Computed values

| crystal | space group | case | theory | remark | result |
|---|---|---|---|---|---|
| Al₂O₃ (amorphous) on WSe₂ (monolayer) | - | Al atom (bonded to 5 O at 1.69 to 2.02 Å; 2.4 Å into the amorphous Al2O3 from the interface) in a stack | HSE06 ΔSCF on HSE06+D3(BJ) geometries | atoms' shifts narrowly missed their lab check; one small model of the interface; the frozen core made Al's shifts 12% off in test molecules | core-level Al 2p binding-energy shift (relative to the mean line inside the amorphous Al2O3) -0.68 eV |
| dissociative electron capture by gaseous Ta(O)H₂ to give Ta(O)H⁻ and atomic hydrogen | - | - | PBE0-D3(BJ)//ωB97X-D3(BJ) | not checked against measurements | thermochemical threshold energy at 0 K 1.92 eV |
| Ni₃Sn | Pmmn | in the setting with a < b | RPBE | not checked against measurements | electron-phonon coupling constant λ 0.140; transport electron-phonon coupling constant λ_tr (along a) 0.144; transport electron-phonon coupling constant λ_tr (along b) 0.141; transport electron-phonon coupling constant λ_tr (along c) 0.144; logarithmic average phonon energy ω_log 16.5 meV |
| clean Si0.5Ge0.5(001)-2×1, strained to the lattice of Si (−2.0%) | - | reaction AsH3(g) → AsH2* + H* (dissociative adsorption; AsH2 goes to the Ge atom and H to the Si atom) at the two atoms of one dimer (bare Si and bare Ge), 2.36 nm² cell | transition-state theory on HSE06-D3(BJ)//r2SCAN+rVV10 | r2SCAN+rVV10 missed its lab check on barriers; a higher saddle may lie on the way; one random arrangement of the alloy; the adsorbed state is at another site | log10 of the rate constant of crossing the barrier in s⁻¹ (from the adsorbed state, 400 °C) 4.3; log10 of the rate constant of crossing the barrier in s⁻¹ (from the adsorbed state, 600 °C) 6.3; log10 of the rate constant of crossing the barrier in s⁻¹ (from the adsorbed state, 800 °C) 7.6; log10 of the rate constant of crossing the barrier in s⁻¹ (from the adsorbed state, 1000 °C) 8.6 |